Simulation summary

DFT-r2SCAN predicts that Heusler Co2FeGe has a cell parameter a of 5.703 angstrom, a theoretical density of 8.821 g cm⁻³, an average nearest-neighbor distance of 2.470 angstrom, a shortest center-to-vertex distance in the Ge coordination polyhedron of 2.470 angstrom and a longest Ge–neighbour distance in the first coordination sphere of 2.470 angstrom. Experimentally, it has a = 5.743 Å. DFT-r2SCAN predicts that CsBeBr3 (space group C2/m) (remark: doubtful: two programs disagree under PBEsol) has a cell parameter a of 11.89 angstrom and a conventional unit cell angle β of 91.65 deg.